Calculated properties

Ni3ZnC (Pm-3m) / PBEsol+DMFT / max. long-lived d moment (PM state): 0.087 μ_B / max. instantaneous d moment: 1.020 μ_B / quasi-particle mass in units of the bare band mass: 1.322
V3Ni (Pm-3n) / PBEsol+DMFT / max. long-lived d moment (PM state): 0.303 μ_B / max. instantaneous d moment: 1.904 μ_B / quasi-particle mass in units of the bare band mass: 1.370
WNbC (tungsten niobium carbide) (P3̄m1, No. 164) / PBEsol+DMFT / max. long-lived d moment (PM state): 0.025 μ_B / max. instantaneous d moment: 1.684 μ_B / quasi-particle mass in units of the bare band mass: 1.040
Ta5Ru (C2/m), -3% uniaxial strain along [010] / PBEsol+DMFT / max. long-lived d moment (PM state): 0.055 μ_B / max. instantaneous d moment: 1.507 μ_B / quasi-particle mass in units of the bare band mass: 1.012